Calculated properties

An O atom (bonded to 2 In and 1 Ga; 3.46 Å from the defect) at interstitial H (charge +1; as a hydroxyl; nearest metals Zn at 2.5 Å, Zn at 2.5 Å, In at 2.7 Å, Ga at 3.0 Å and Ga at 3.0 Å) in InGaZnO4 quenched into the amorphous state at 270 K ps⁻¹ was studied in r2SCAN (remark: not checked against measurements; a learned potential made the glass; without the cell's charged background, about 0.2 eV higher per unit of positive charge; with the core hole its sign may differ), where its initial-state O 1s binding-energy shift (relative to its element's mean in the defect-free film) equals 0.17 eV and its initial-state O 1s binding-energy shift (relative to the same atom without the defect) equals 0.22 eV.